{"compound": "the reaction MoCp2Cl2* → MoCpCl2* + (Cp)* on Mo(110) precovered with 9.1 NH per nm²", "system": "1.75 nm² cell", "method": "optB88-vdW//rev-vdW-DF2", "remark": "the same calculation in rev-vdW-DF2 missed its lab check on clean surfaces' barriers; the layer rearranges into a higher form than its reference, and a lower one may exist; an adsorbed state may be short-lived; the layer has a lower arrangement that the search missed; only an estimate, as no saddle converged", "activation energy from the adsorbed reactant [eV]": 0.90}
{"compound": "HCHO* → HCO* + H* on Ir(111) precovered with 1.9 hfac nm⁻²", "system": "1.61 nm² cell, hfac: hexafluoroacetylacetonate", "method": "optB88-vdW//rev-vdW-DF2", "remark": "the same calculation in rev-vdW-DF2 missed its lab check on clean surfaces' barriers; the saddle is mainly another motion than the bond's breaking", "activation energy from the adsorbed reactant [eV]": 0.31, "reverse activation barrier from the separately adsorbed products [eV]": 0.85}
{"compound": "Zn(C2H5)2* dissociation to Zn(C2H5)* + C2H5* on C2H5-precovered Rh(111) (5.0 C2H5 nm⁻²)", "system": "1.01 nm² of surface per periodic cell", "method": "rev-vdW-DF2", "remark": "this method missed its lab check on clean surfaces' barriers; an adsorbed state may be short-lived; only a state on top of the layer, and a chemisorbed one may have been missed; the saddle has no imaginary mode on a rigid slab; getting through the layer probably has a higher barrier; the saddle is mainly another motion than the bond's breaking", "activation energy from the adsorbed reactant [eV]": 0.15}